DFT results

amorphous In-Ga-Zn-O (In:Ga:Zn = 1:3:6), O atom (bonded to 4 Zn; 3.36 Å from the defect) at an O vacancy holding two H (charge +2; as one H on metal and a hydroxyl; the missing O was bonded to 1 Ga and 3 Zn; nearest metals Ga at 1.7 Å, Zn at 2.0 Å, Zn at 2.1 Å, Zn at 2.4 Å and Ga at 3.3 Å)
functional: r2SCAN
remark: such values missed their lab check; a learned potential made the glass; includes a lasting rearrangement of the glass; the sign means little, as η is near 1
quadrupole coupling C_Q of ¹⁷O: -1.67 MHz
field-gradient asymmetry η: 0.99

amorphous InGaZnO4, In atom (with a share of the trapped electrons; neighbours O at 2.17, 2.22 and 2.23 Å; nearest metal Zn at 2.58 Å; 1.42 Å from the defect) at an O vacancy holding one H (charge -1; as H on metal; the missing O was bonded to 1 In and 3 Zn; nearest metals In at 1.4 Å, Zn at 2.2 Å, Zn at 2.4 Å, Zn at 3.0 Å and In at 3.2 Å)
functional: HSE06 ΔSCF on r²SCAN geometries
remark: not checked against measurements; a learned potential made the glass; metals trap two of the electrons, and in HSE06 such forms are almost never as stable as charge +1; includes a lasting rearrangement of the glass; without the cell's charged background, about 0.2 eV higher per unit of positive charge
core-level In 3d binding-energy shift (relative to its element's mean in the defect-free film): -0.35 eV

second transition state in the aqueous cleavage of the Si-O bond of Si(OH)3-OZr(OH)3 (a cluster model of a silicate of Zr) by water (helped by H3PO4), 3 further explicit waters, etchant at 1 mol/L, associative path; at this point: H transfer
functional: B3LYP-D4/C-PCM
Si-O distance (bond to the leaving group): 1.709 Å
magnitude of the imaginary frequency: 627 cm-1

isolated neutral Sn–Pb atom pair, lowest-energy state found, with respect to the isolated atoms
functional: scalar-relativistic r²SCAN
remark: not checked against measurements; lacks spin-orbit coupling, which matters here
interaction energy (1.2 Å apart): 145.5 eV
interaction energy (1.3 Å apart): 93.64 eV
interaction energy (1.4 Å apart): 60.54 eV
interaction energy (1.5 Å apart): 39.17 eV
interaction energy (1.6 Å apart): 25.20 eV
interaction energy (1.8 Å apart): 9.861 eV